* Ir5Rh4 (001) (space group Immm), thickness t = 17.1 Å: MACE-MPA-0 (machine-learned potential) surface energy 2.81 J/m²
* CuNbPtRh (100) (space group I-4m2), thickness t = 5.9 Å: DFT-LDA (remark: doubtful: it includes the strain energy of another functional's geometry) surface energy 2.93 J/m²
* ordered CdS0.2Te0.8 (11-20) (space group R3m), thickness t = 4.5 Å: r2SCAN meta-GGA mean distance to the nearest neighbour 2.678 Å, distance between the film's outermost nuclei 2.951 Å, shortest distance between two atoms 2.471 Å
* CdCrF6 (space group R-3), neutral Cr-on-Cd antisite, 32-atom cell, from the pure elements: r2SCAN+rVV10 defect formation energy -3.11 eV
* Zr3Pd2In (space group P4/mmm), neutral Pd vacancy, 24-atom cell, from the pure elements: r2SCAN meta-GGA defect formation energy 2.31 eV
* TlO3Cl (space group R3m), (11-20) surface, 6.0 Å film: DFT (PBEsol) electron affinity 2.31 eV
* In4Pd3Pt (space group R3), Co_Pd defect, 1/12 substitution: HSE06 hybrid DFT (remark: doubtful) density of states within about 0.4 eV of the Fermi level 0.183 states/eV per atom
* Cd2HgZnTe4 (space group P-42m), neutral Cd-on-Hg antisite, 32-atom cell: HSE06 hybrid DFT calculated widest gap near the Fermi level 1.258 eV, calculated gap between filled and empty levels 1.258 eV
* Al4NiRh2Ru (space group Amm2): r2SCAN meta-GGA lattice constant a 4.158 Å, lattice constant b 5.964 Å, lattice constant c 8.300 Å
* RbSSe2Sn (space group P-1), Cl_Se defect (5-fold site), 1/12 substitution: HSE06 hybrid DFT calculated widest gap near the Fermi level 1.917 eV, calculated gap between filled and empty levels 0.000 eV
* IrTi, (010) slab, ~8 Å slab cut parallel to {110} of the tetragonal parent structure, with Ni occupying the outermost Ir sites: DFT (PBEsol) mean distance to the nearest neighbour 2.515 Å, height between the outermost atoms 6.009 Å, distance from a replaced site to the nearest atom of the rest of the film 2.448 Å
* Mg2GeO4 (space group Fddd), (001) surface, 10.8 Å film: rigid-ion Morse (force field) surface energy 1.24 J/m²
* Cd4Se5TeZn2 (space group P3m1), Br_Se defect (site 2 of 5), 1/15 substitution: vdW-DF-C09 (remark: doubtful: it includes the strain energy of another functional's geometry) substitution energy 0.40 eV
* Al4CoCu3 (110) (space group P4/mmm), thickness t = 4.1 Å: r2SCAN+rVV10 density of states within about 0.2 eV of the Fermi level 0.275 states/eV per atom, largest spin moment on one atom 1.331 μB
* AlCrF6 (space group R-3): PBEsol+SOC mean electron mass 2.60 electron masses
* GePd2 (space group P31m), Pb_Ge defect (site 1 of 2), 1/9 substitution: OFR2 density of states within about 0.4 eV of the Fermi level 0.247 states/eV per atom
* IrRh2Zn (100) (space group I-4m2), thickness t = 3.8 Å: HSE06 hybrid DFT calculated band gap 0.00 eV
* lanthanum(III) selenide (space group P2_1/m), As_Se defect (4-fold site), 1/24 substitution: HSE06 hybrid DFT calculated widest gap near the Fermi level 0.981 eV, calculated gap between filled and empty levels 0.981 eV, net spin moment of the cell 1 μB, largest spin moment on one atom 0.442 μB [lab value: undoped La2Se3 (I-43d): band gap 2.3 eV]
* InSb2Te3Se (space group Pm): rev-vdW-DF2 energy of formation -0.19 eV per atom
* Al3Pd (space group Pnma), V_Al^{×} defect (site 1 of 2), supercell of 32 atoms: DFT (PBEsol) density of states within about 0.4 eV of the Fermi level 0.308 states/eV per atom
* Ni8Ti (space group I4/mmm): DFT (PBEsol) lattice constant a 7.426 Å, lattice constant c 3.505 Å, density 8.890 g/cm³, mean distance to the nearest neighbour 2.452 Å, mean distance from Ni to its 12 nearest neighbours 2.475 Å
* PdNi4 (space group I4/mmm), (101) surface, 10.1 Å film: DFT (PBEsol) work function 4.74 eV
* BaPdSr3 (space group I4mm), Ba_i^{×} defect, supercell of 25 atoms: HISS density of states within about 0.4 eV of the Fermi level 0.720 states/eV per atom
* CaHgI2 (11-20) (space group R-3m), thickness t = 6.6 Å: r2SCAN meta-GGA ionization potential 5.78 eV
* BaCaSb2Zn (space group Cmc2_1), Zn_Ca^{×} defect, supercell of 30 atoms: r2SCAN meta-GGA calculated widest gap near the Fermi level 0.361 eV, calculated gap between filled and empty levels 0.361 eV
* Al2SSe2 (010) (space group Imm2), thickness t = 11.3 Å: PET-OMAD-S+D3(BJ) (machine-learned potential) surface energy 0.92 J/m²
* UPd2S4 (space group C2/c), P substituting for S, 1 in 16: DFT-LDA largest spin moment on one atom 1.566 μB
* Cd6S4SeTe (space group R3), In substituting for Cd (next to 3 S and 1 Se), 1 in 12: r2SCAN+D3(BJ) (remark: doubtful: the moment doesn't fit the electron count, so bands are partly filled on this k-mesh) calculated widest gap near the Fermi level 0.753 eV, calculated gap between filled and empty levels 0.000 eV
* Co5Ni4Ru (space group Pm): HISS density of states within about 0.4 eV of the Fermi level 0.219 states/eV per atom, spin polarisation near the Fermi level -12.88 %, largest spin moment on one atom 2.212 μB
* ilmenite-type zinc metasilicate (space group R-3), Au_Zn defect, 1/8 substitution: DFT-LDA net spin moment of the cell 0.999 μB, largest spin moment on one atom 0.503 μB
* chromium tetraphosphide (001) (space group C2/c), thickness t = 5.3 Å: HSE06 hybrid DFT calculated band gap 0.00 eV
* Ti3IrPdIn3 (space group P-6), Zr substituting for Ti, 1 in 9: HSE12 density of states within about 0.4 eV of the Fermi level 0.323 states/eV per atom